Simulation summary

r²SCAN run on orthorhombic SrMnN2 in #61 finished: maximum local moment m_max = 2.61 Bohr magnetons, net magnetization = 0.00 T, absolute spin polarisation at the Fermi level = 0.00 %, energetic preference for ferromagnetism over the lowest-lying alternative ordering = -9 meV per magnetic atom